{"formula": "PdGa", "sg": "P213", "case": "(001) surface, 12.2 Å film", "xc": "PET-OMat-S (machine-learned potential)", "surface energy [J/m²]": 1.04}